Computed values

[PBE] Sc₃AlO₆ (space group R3, rhombohedral): calculated band gap = 4.3 eV
[RPBE] TlAgI₂ (space group P4/mmm, tetragonal): calculated band gap = 1.1 eV